Calculated properties

Formula; Case; Theory; Remark; Result
reaction Ni(EtCp)2* → Ni(cyclo[C(CHCH3)CHCHCHCH])(EtCp)* + H* on Al/Ni-terminated NiAl(110) precovered with 11.0 H per nm²; slab cell with a surface area of 1.64 nm²; harmonic transition-state theory on RPBE//rev-vdW-DF2; "may be too fast, as any rise to the separated fragments isn't counted; the reactant is unbound in this method, so this means little"; "log10(k1/s⁻¹), forward step, T = 200 °C -1.0; log10(k1/s⁻¹), forward step, T = 300 °C 1.3; log10(k1/s⁻¹), forward step, T = 400 °C 3.0"
reaction Ir(C2H4)(Cp)* → Ir(Cp)* + C2H4* on Ir(100); -; harmonic transition-state theory on r²SCAN+rVV10//rev-vdW-DF2; "the same calculation in rev-vdW-DF2 missed its lab check on barriers; an adsorbate's ring lies on the surface, and has nearly left its metal; close to its periodic image, so may depend on the cell's size"; "log10(k1/s⁻¹), forward step, T = 200 °C 3.0; log10(k1/s⁻¹), forward step, T = 300 °C 4.6; log10(k1/s⁻¹), forward step, T = 400 °C 5.8"
Al(CH3)2Cl* → Al(CH3)2* + Cl* on Al/Cu-terminated η2-CuAl(001) (axes b < c < a); -; harmonic transition-state theory on r²SCAN+rVV10//rev-vdW-DF2; the same calculation in rev-vdW-DF2 missed its lab check on barriers; "log10(k1/s⁻¹), forward step, T = 200 °C 7.5; log10(k1/s⁻¹), forward step, T = 300 °C 8.5; log10(k1/s⁻¹), forward step, T = 400 °C 9.2; base-10 logarithm of the per-site reverse rate constant in s⁻¹ at 300 °C and unit coverages 10.3; log10 of the reactive sticking coefficient at 300 °C 0.0"
the reaction Cu(P(CH3)3)(acac)* → Cu(CH3C(O)CHC(CH2)O)(P(CH3)3)* + H* on Al-terminated θ-CuAl2(001) precovered with 5.5 CH3 per nm²; 1.83 nm² cell, acac: acetylacetonate; harmonic transition-state theory on RPBE//rev-vdW-DF2; "the surface itself rearranges; the layer rearranges into a higher form than its reference, and a lower one may exist; it may split as it lands; may be too fast, as any rise to the separated fragments isn't counted; the reactant is unbound in this method, so this means little"; "log10(k1/s⁻¹), forward step, T = 200 °C -1.4; log10(k1/s⁻¹), forward step, T = 300 °C 1.2; log10(k1/s⁻¹), forward step, T = 400 °C 3.0"
reaction Al(CH3)2Cl* → Al(CH3)2* + Cl* on Al/Rh-terminated RhAl(110) precovered with 5.9 Cl per nm²; slab cell with a surface area of 1.01 nm²; harmonic transition-state theory on r²SCAN+rVV10//rev-vdW-DF2; "the same calculation in rev-vdW-DF2 missed its lab check on clean surfaces' barriers; the layer rearranges into a higher form than its reference, and a lower one may exist; an adsorbed state may be short-lived; only an estimate, as no saddle converged; may be too fast, as any rise to the separated fragments isn't counted"; "log10(k1/s⁻¹), forward step, T = 200 °C 4.5; log10(k1/s⁻¹), forward step, T = 300 °C 6.1; log10(k1/s⁻¹), forward step, T = 400 °C 7.2"
elementary step SiCl2F* → SiClF* + Cl* at the Co/Si-terminated (110) surface of CoSi2; -; harmonic transition-state theory on optB88-vdW//rev-vdW-DF2; the same calculation in rev-vdW-DF2 missed its lab check on barriers; "log10(k1/s⁻¹), forward step, T = 200 °C 10.7; log10(k1/s⁻¹), forward step, T = 300 °C 11.0; log10(k1/s⁻¹), forward step, T = 400 °C 11.2; base-10 logarithm of the per-site reverse rate constant in s⁻¹ at 300 °C and unit coverages 11.6"
RuF5* → RuF4* + F* on Ru(0001) precovered with 9.8 O/nm²; slab cell with a surface area of 1.02 nm²; harmonic transition-state theory on rev-vdW-DF2; "this method missed its lab check on clean surfaces' barriers; may be too fast, as any rise to the separated fragments isn't counted"; "log10(k1/s⁻¹), forward step, T = 200 °C 2.9; log10(k1/s⁻¹), forward step, T = 300 °C 4.6; log10(k1/s⁻¹), forward step, T = 400 °C 5.7; log10 of the reactive sticking coefficient at 300 °C, neglecting site blocking by the layer 0.0"
cleavage of hydrogen from surface-bound CH3N(CH2)CH3, with CH3N(CH2)CH2 and H both staying adsorbed, on Ni2Al3(10-11) terminated by aluminum; -; harmonic transition-state theory on r²SCAN+rVV10//rev-vdW-DF2; the same calculation in rev-vdW-DF2 missed its lab check on barriers; "log10(k1/s⁻¹), forward step, T = 200 °C -0.8; log10(k1/s⁻¹), forward step, T = 300 °C 1.6; log10(k1/s⁻¹), forward step, T = 400 °C 3.2; base-10 logarithm of the per-site reverse rate constant in s⁻¹ at 300 °C and unit coverages -3.4"
cleavage of hydrogen from surface-bound SiH2F2, with SiHF2 and H both staying adsorbed, on Mo5Si3(110) terminated by silicon; -; harmonic transition-state theory on rev-vdW-DF2; "this method missed its lab check on barriers; the barrier may be too low, as DFT didn't follow the whole path; it probably has a faster way to split"; "log10(k1/s⁻¹), forward step, T = 200 °C 12.4; log10(k1/s⁻¹), forward step, T = 300 °C 12.4; log10(k1/s⁻¹), forward step, T = 400 °C 12.4; base-10 logarithm of the per-site reverse rate constant in s⁻¹ at 300 °C and unit coverages 6.4; log10 of the reactive sticking coefficient at 300 °C 0.0"
RhCl3* → RhCl2* + Cl* on Rh(111) precovered with 11.9 H/nm²; slab cell with a surface area of 1.01 nm²; harmonic transition-state theory on r²SCAN+rVV10//rev-vdW-DF2; "the same calculation in rev-vdW-DF2 missed its lab check on clean surfaces' barriers; the slab's lower magnetic state isn't used; may be too fast, as any rise to the separated fragments isn't counted"; "log10(k1/s⁻¹), forward step, T = 200 °C 9.9; log10(k1/s⁻¹), forward step, T = 300 °C 10.4; log10(k1/s⁻¹), forward step, T = 400 °C 10.7; log10 of the reactive sticking coefficient at 300 °C, neglecting site blocking by the layer 0.0"
reaction AlHCl* → AlH* + Cl* on Al-terminated D023-ZrAl3(110); -; harmonic transition-state theory on RPBE//rev-vdW-DF2; -; "log10(k1/s⁻¹), forward step, T = 200 °C 9.7; log10(k1/s⁻¹), forward step, T = 300 °C 10.3; log10(k1/s⁻¹), forward step, T = 400 °C 10.7; base-10 logarithm of the per-site reverse rate constant in s⁻¹ at 300 °C and unit coverages 10.4"
Mo(CH2CHCHCH2)(CH2CHCCH2)(ads) → Mo(CH2CHCHCH2)(ads) + CH2CHCCH2(ads) on O-covered Mo(110), initial O coverage 8.0 atoms nm⁻²; slab cell with a surface area of 1.12 nm²; harmonic transition-state theory on optB88-vdW//rev-vdW-DF2; "the same calculation in rev-vdW-DF2 missed its lab check on clean surfaces' barriers; the layer rearranges into a higher form than its reference, and a lower one may exist; DFT didn't follow the whole path"; "log10(k1/s⁻¹), forward step, T = 200 °C 1.6; log10(k1/s⁻¹), forward step, T = 300 °C 3.7; log10(k1/s⁻¹), forward step, T = 400 °C 5.1; base-10 logarithm of the per-site reverse rate constant in s⁻¹ at 300 °C and unit coverages 2.3"
Si2Cl6(ads) → SiCl2SiCl3(ads) + Cl(ads) on C54-TiSi2(131) (Si/Ti termination, a < b < c); -; harmonic transition-state theory on rev-vdW-DF2; "this method missed its lab check on barriers; the saddle is mainly another motion than the bond's breaking"; "log10(k1/s⁻¹), forward step, T = 200 °C 11.2; log10(k1/s⁻¹), forward step, T = 300 °C 11.4; log10(k1/s⁻¹), forward step, T = 400 °C 11.6; base-10 logarithm of the per-site reverse rate constant in s⁻¹ at 300 °C and unit coverages -12.2; log10 of the reactive sticking coefficient at 300 °C 0.0"
the reaction SiH4* + Cl* → SiH3* + HCl* on Si-terminated tetragonal MoSi2(112) precovered with 4.8 Cl per nm²; 1.24 nm² cell; harmonic transition-state theory on r²SCAN+rVV10//rev-vdW-DF2; "the same calculation in rev-vdW-DF2 missed its lab check on clean surfaces' barriers; the surface itself rearranges; the layer rearranges into a higher form than its reference, and a lower one may exist"; "log10 of the forward rate constant in s⁻¹ at 200 °C, per site at unit coverages -3.0; log10 of the forward rate constant in s⁻¹ at 300 °C, per site at unit coverages -0.3; log10 of the forward rate constant in s⁻¹ at 400 °C, per site at unit coverages 1.5; base-10 logarithm of the per-site reverse rate constant in s⁻¹ at 300 °C and unit coverages 5.0"
reaction Hf(N(CH3)2)3Cp(NH)* → Hf(N(CH3)2)3(Cp)* + NH* on Hf/N-terminated HfN(100); -; harmonic transition-state theory on RPBE//rev-vdW-DF2; a much lower path may exist; "log10(k1/s⁻¹), forward step, T = 200 °C -14.6; log10(k1/s⁻¹), forward step, T = 300 °C -9.7; log10(k1/s⁻¹), forward step, T = 400 °C -6.3; base-10 logarithm of the per-site reverse rate constant in s⁻¹ at 300 °C and unit coverages 5.2"
splitting of surface-bound SiH2Cl2 into adsorbed SiH2Cl and one chlorine adatom on the silicon-terminated (10-12) face of NbSi2 precovered with 6.5 bromine atoms per square nanometer; slab cell with a surface area of 1.53 nm²; harmonic transition-state theory on rev-vdW-DF2; "this method missed its lab check on clean surfaces' barriers; the surface itself rearranges; an adsorbed state may be short-lived; the layer rearranges into a higher form than its reference, and a lower one may exist; only an estimate, as no saddle converged"; "log10(k1/s⁻¹), forward step, T = 200 °C -0.6; log10(k1/s⁻¹), forward step, T = 300 °C 1.4; log10(k1/s⁻¹), forward step, T = 400 °C 2.7"
H abstraction from adsorbed SiHOC(CH3)(CHC(CH3)(O)), giving SiOC(CH3)(CHC(CH3)(O))* + H*, on Pt(111); -; harmonic transition-state theory on optB88-vdW//rev-vdW-DF2; the same calculation in rev-vdW-DF2 missed its lab check on barriers; "log10(k1/s⁻¹), forward step, T = 200 °C 8.5; log10(k1/s⁻¹), forward step, T = 300 °C 9.4; log10(k1/s⁻¹), forward step, T = 400 °C 9.9; base-10 logarithm of the per-site reverse rate constant in s⁻¹ at 300 °C and unit coverages 9.6"
elementary step Si2H6(ads) + I(ads) → SiH3SiH2(ads) + HI(ads) on Si-terminated Mo3Si(110) at a precoverage of 5.9 I nm⁻²; slab cell with a surface area of 1.35 nm²; harmonic transition-state theory on optB88-vdW//rev-vdW-DF2; "the same calculation in rev-vdW-DF2 missed its lab check on clean surfaces' barriers; it may split as it lands; the barrier may be too high, as the path starts above the reactants' lowest state; the layer rearranges into a higher form than its reference, and a lower one may exist"; "log10 of the forward rate constant in s⁻¹ at 200 °C, per site at unit coverages -3.8; log10 of the forward rate constant in s⁻¹ at 300 °C, per site at unit coverages -1.2; log10 of the forward rate constant in s⁻¹ at 400 °C, per site at unit coverages 0.6"
reaction Sc(Me-amd)Cp2* + H* → Sc(Me-amd)(Cp)* + CpH* on Al/Sc-terminated Al3Sc(111) precovered with 6.9 H per nm²; 2.03 nm² cell, Me-amd: N,N'-dimethylacetamidinate; harmonic transition-state theory on optB88-vdW//rev-vdW-DF2; "the same calculation in rev-vdW-DF2 missed its lab check on clean surfaces' barriers; the layer rearranges into a higher form than its reference, and a lower one may exist; the search may have missed a lower arrangement of the layer; the barrier may be too low, as DFT didn't follow the whole path; DFT didn't follow the whole path; the saddle is mainly another motion than the bond's breaking; may be too fast, as any rise to the separated fragments isn't counted"; "log10 of the forward rate constant in s⁻¹ at 200 °C, per site at unit coverages -4.7; log10 of the forward rate constant in s⁻¹ at 300 °C, per site at unit coverages -1.6; log10 of the forward rate constant in s⁻¹ at 400 °C, per site at unit coverages 0.6"
elementary step Si3H8* → SiH3SiHSiH3* + H* on TaSi2(10-12) (Si termination) with CH3O pre-adsorbed at 7.9 per nm²; slab cell with a surface area of 1.53 nm²; harmonic transition-state theory on rev-vdW-DF2; "this method missed its lab check on clean surfaces' barriers; the surface itself rearranges; the layer rearranges into a lower form than its reference; an adsorbed state may be short-lived; it may split as it lands; the layer has a lower arrangement that the search missed; counts from the reactant's rearranged layer; the top may be too high, as its layer is in a higher form than the reactant's; the search may have missed a lower arrangement of the layer; may include a further rebuilding of the surface; getting through the layer probably has a higher barrier; only an estimate, as no saddle converged; further bonds break past the saddle"; "log10(k1/s⁻¹), forward step, T = 200 °C -5.0; log10(k1/s⁻¹), forward step, T = 300 °C -2.4; log10(k1/s⁻¹), forward step, T = 400 °C -0.6"
reaction Co(CH3CH(CH3)NCHCNCH(CH3)CH3)* → Co* + CH3CH(CH3)NCHCNCH(CH3)CH3* on Co/Si-terminated CoSi(100) precovered with 12.8 Si per nm²; slab cell with a surface area of 1.56 nm²; harmonic transition-state theory on r²SCAN+rVV10//rev-vdW-DF2; "the same calculation in rev-vdW-DF2 missed its lab check on clean surfaces' barriers; the surface itself rearranges; the path may rise further; only an estimate, as no saddle converged; the slab's lower magnetic state isn't used"; "log10(k1/s⁻¹), forward step, T = 200 °C 0.4; log10(k1/s⁻¹), forward step, T = 300 °C 2.4; log10(k1/s⁻¹), forward step, T = 400 °C 3.8"
reaction NiCp(NO)* → Ni(NO)* + (Cp)* on Ni/Si-terminated NiSi(111) precovered with 2.6 Si per nm²; slab cell with a surface area of 1.16 nm²; harmonic transition-state theory on optB88-vdW//rev-vdW-DF2; "the same calculation in rev-vdW-DF2 missed its lab check on clean surfaces' barriers; an adsorbed state may be short-lived; the path may rise further; only an estimate, as no saddle converged; may be too fast, as any rise to the separated fragments isn't counted"; "log10(k1/s⁻¹), forward step, T = 200 °C 3.6; log10(k1/s⁻¹), forward step, T = 300 °C 5.3; log10(k1/s⁻¹), forward step, T = 400 °C 6.5"
surface reaction SiF3CH3_ads → CH3_ads + SiF3_ads at the Si/Ti-terminated (0001) surface of Ti5Si3; -; harmonic transition-state theory on rev-vdW-DF2; "this method missed its lab check on barriers; the program warned about an electronic state"; "log10(k1/s⁻¹), forward step, T = 200 °C 3.1; log10(k1/s⁻¹), forward step, T = 300 °C 4.9; log10(k1/s⁻¹), forward step, T = 400 °C 6.1; base-10 logarithm of the per-site reverse rate constant in s⁻¹ at 300 °C and unit coverages -3.9; log10 of the reactive sticking coefficient at 300 °C -0.5"
SiH3N(CH3)2* → SiH2N(CH3)2* + H* on the Ni-terminated δ-Ni2Si(100) surface (b < a < c setting) with 5.7 Cl/nm² preadsorbed; slab cell with a surface area of 1.05 nm²; harmonic transition-state theory on optB88-vdW//rev-vdW-DF2; "the same calculation in rev-vdW-DF2 missed its lab check on clean surfaces' barriers; the layer rearranges into a higher form than its reference, and a lower one may exist; it may split as it lands; may be too fast, as any rise to the separated fragments isn't counted"; "log10(k1/s⁻¹), forward step, T = 200 °C 12.6; log10(k1/s⁻¹), forward step, T = 300 °C 12.6; log10(k1/s⁻¹), forward step, T = 400 °C 12.6"
conversion of adsorbed Al(CH3)2 and adsorbed Ti(CH3)Cl3 into adsorbed Al(CH3)2Cl and adsorbed Ti(CH3)Cl2 on Al-terminated Al3Ti(110); -; harmonic transition-state theory on RPBE//rev-vdW-DF2; further bonds break past the saddle; "log10 of the forward rate constant in s⁻¹ at 200 °C, per site at unit coverages 6.2; log10 of the forward rate constant in s⁻¹ at 300 °C, per site at unit coverages 7.2; log10 of the forward rate constant in s⁻¹ at 400 °C, per site at unit coverages 7.9"
the reaction SiHI* → SiI* + H* on Si-terminated HfSi(210) (axes b < c < a); -; harmonic transition-state theory on r²SCAN+rVV10//rev-vdW-DF2; the same calculation in rev-vdW-DF2 missed its lab check on barriers; "log10(k1/s⁻¹), forward step, T = 200 °C 7.6; log10(k1/s⁻¹), forward step, T = 300 °C 8.6; log10(k1/s⁻¹), forward step, T = 400 °C 9.3; base-10 logarithm of the per-site reverse rate constant in s⁻¹ at 300 °C and unit coverages 11.0"
reaction Ni(tmeda)Cl* → Ni(tmeda)* + Cl* on Ni(111); tmeda: tetramethylethylenediamine; harmonic transition-state theory on r²SCAN+rVV10//rev-vdW-DF2; the same calculation in rev-vdW-DF2 missed its lab check on barriers; "log10(k1/s⁻¹), forward step, T = 200 °C 11.7; log10(k1/s⁻¹), forward step, T = 300 °C 11.8; log10(k1/s⁻¹), forward step, T = 400 °C 11.9; base-10 logarithm of the per-site reverse rate constant in s⁻¹ at 300 °C and unit coverages 10.9"
reaction Ni(CH2CHCH2)(Cp)* → Ni(CH2CHCH)(Cp)* + H* on Si-terminated NiSi2(111) precovered with 2.6 N(CH3)2 per nm²; slab cell with a surface area of 1.15 nm²; harmonic transition-state theory on rev-vdW-DF2; "this method missed its lab check on clean surfaces' barriers; may be too fast, as any rise to the separated fragments isn't counted"; "log10(k1/s⁻¹), forward step, T = 200 °C 0.8; log10(k1/s⁻¹), forward step, T = 300 °C 3.0; log10(k1/s⁻¹), forward step, T = 400 °C 4.6; log10 of the reactive sticking coefficient at 300 °C, neglecting site blocking by the layer -4.9"
SiHCl3* dissociation to SiHCl2* + Cl* on the (112) face of Si-terminated tetragonal WSi2 carrying 4.0 N(CH3)2 per nm²; slab cell with a surface area of 1.24 nm²; harmonic transition-state theory on optB88-vdW//rev-vdW-DF2; "the same calculation in rev-vdW-DF2 missed its lab check on clean surfaces' barriers; the barrier may be too low, as DFT didn't follow the whole path"; "log10(k1/s⁻¹), forward step, T = 200 °C 3.1; log10(k1/s⁻¹), forward step, T = 300 °C 4.9; log10(k1/s⁻¹), forward step, T = 400 °C 6.1; base-10 logarithm of the per-site reverse rate constant in s⁻¹ at 300 °C and unit coverages -0.2; log10 of the reactive sticking coefficient at 300 °C, neglecting site blocking by the layer -6.9"